r²SCAN predicts that monoclinic SnSi2Ge6C (#8) has a S-wave velocity of the polycrystalline material of 3.429 km/s and a Debye temperature derived from elastic moduli of 410.3 K.

PET-OMat-S (machine-learned potential) gives orthorhombic Al6NiRh2Co3 (#71) a S-wave velocity of the polycrystalline material of 3.262 km/s and a Debye temperature derived from elastic moduli of 469.9 K.

PET-OMat-S (machine-learned potential) gives monoclinic NiCu2Co2 (#12) a S-wave velocity of the polycrystalline material of 2.810 km/s and a Debye temperature derived from elastic moduli of 418.7 K.

HSE06 predicts that monoclinic Ga3Cd2ZnV (#12) has a S-wave velocity of the polycrystalline material of 2.540 km/s and a Debye temperature derived from elastic moduli of 321.9 K.

PBEsol predicts that BaAlAsPO8 (P3m1) has a S-wave velocity of the polycrystalline material of 3.038 km/s and a Debye temperature derived from elastic moduli of 417.9 K.

PET-OMAD-S (machine-learned potential) gives orthorhombic ordered ScTi3As0.5P1.5 (#38) a S-wave velocity of the polycrystalline material of 3.767 km/s and a Debye temperature derived from elastic moduli of 501.2 K.

PBEsol predicts that monoclinic FeCsI2Br (#12) has a S-wave velocity of the polycrystalline material of 0.867 km/s and a Debye temperature derived from elastic moduli of 84.71 K.

PBEsol predicts that AgZnPS3O (P1) has a S-wave velocity of the polycrystalline material of 2.139 km/s and a Debye temperature derived from elastic moduli of 263.3 K.

EAM (force field) gives orthorhombic NiAlMoW5 (#25) a S-wave velocity of the polycrystalline material of 2.837 km/s and a Debye temperature derived from elastic moduli of 374.1 K.

SevenNet-0 (machine-learned potential) predicts that YBi2ScO6 (P1) has a S-wave velocity of the polycrystalline material of 2.305 km/s and a Debye temperature derived from elastic moduli of 308.9 K.

MACE-MPA-0 (machine-learned potential) predicts that Hf3TiMo4N4 (I4mm) has a S-wave velocity of the polycrystalline material of 3.272 km/s and a Debye temperature derived from elastic moduli of 464.8 K.

SevenNet-l3i5 (machine-learned potential) gives cubic Bi4AuAg3Sr4 (#215) a S-wave velocity of the polycrystalline material of 1.034 km/s and a Debye temperature derived from elastic moduli of 110.9 K.